Calculated properties

Task: estimate the HSE03 result for the Cu₅Au₆Ni(001) surface (space group Immm, orthorhombic) (6.0-Å-thick slab).
Answer: computed E_g 0.0 eV

Task: estimate the DFT-r2SCAN result for the (311) surface of BaB6 (space group Pm-3m) (3.8 Å film).
Answer: WF 3.2 eV
Experimentally, BaB6 (Pm-3m) has a work function of 3.45 eV (Richardson constant 16 A/cm2K2).

Q: What does DFT-r2SCAN give for the GaCd₂AgS₄(100) surface (space group I4̄2m, tetragonal) (14.4-Å-thick slab)?
A: The ionization potential (IP) is 6.5 eV.

Q: What does r2SCAN+D3(BJ) give for a neutral V_Te center (site 1 of 5) in Zn₄Hg₂SeTe₅ (space group P3m1, trigonal) (supercell size: 36 atoms, reference: pure elements)?
A: The formation energy E_f is 3.2 eV.